Nb2VN3 (P-6m2), +3.6% biaxial strain parallel to (0001) / r²SCAN / DOS within ~0.4 eV of EF 0.228 states/eV per atom / strain energy 57.22 meV atom⁻¹ / average in-plane stress (tensile positive) 23.73 GPa
In2AsP (P-4m2), +2.4% equibiaxial strain in (001), other strain components zero / GFN1-xTB (tight binding) / strain energy 11.87 meV atom⁻¹ / average in-plane stress (tensile positive) 2.753 GPa
magnesium sulphide (F-43m) / r²SCAN / hole eff. mass (directional harmonic avg.) 0.731 m_e
NbSi3C2Ge2 (P3m1) / rev-vdW-DF2 / average volume per atom 14.6 Å³/atom
CdZrN2 (R-3m) / PBE (remark: doubtful) / hole eff. mass (directional harmonic avg.) 0.622 m_e
copper / GFN1-xTB (tight binding) / longitudinal sound velocity vl (polycrystalline) 3.578 km/s / vt (polycrystal) 1.563 km/s / Debye temperature from elastic wave velocities 218.2 K; vs experiment: longitudinal speed of sound 4700 m/s (typical value), transverse speed of sound 2325 m/s (293 K), Debye temperature 343 K (fcc)
Ta2Nb2AsP3 (Pmm2), +2.4% [100] uniaxial strain / PBEsol (remark: doubtful: the k-mesh, or the interpolation on it, may be too coarse) / DOS within ~0.2 eV of EF 0.117 states/eV per atom
PbSnO2, 2D sheet, +3.2% in-plane biaxial strain / PBE (remark: doubtful) / hole eff. mass (directional harmonic avg.) 3.731 m_e / strain energy 13.38 meV atom⁻¹